DFT results

Formula & Symmetry & System & Theory & Remark & Result \\
\hline
m-ZrO2 & - & defect pair of H at an interstitial site and Si substituting for Zr, most favourable atomic arrangement for each defect charge & HSE06 & not checked against measurements & relaxation volume of the defect with charge -1, electron chemical potential at the VBM 8.0 Å3; trace of the relaxation volume tensor for q = -1, E_F at the CBM 8.6 Å3; strain derivative of the defect formation energy, dE_f/dε, for biaxial tension in the (001) plane, q = -1, E_F at the VBM -114 meV/%; strain coefficient of the formation energy for uniaxial stress along [100], tension positive, charge state q = -1, E_F = VBM -96 meV/% \\
monoclinic HfO2 & P21/c & Au substituting for Hf, most favourable atomic arrangement for each defect charge & r2SCAN & not checked against measurements & relaxation volume of the defect with charge +1, electron chemical potential at the VBM 0.8 Å3; trace of the relaxation volume tensor for q = +1, E_F at the CBM 1.7 Å3; strain derivative of the defect formation energy, dE_f/dε, for biaxial tension in the (001) plane, q = +1, E_F at the VBM 80 meV/%; strain coefficient of the formation energy for uniaxial stress along [100], tension positive, charge state q = +1, E_F = VBM 16 meV/% \\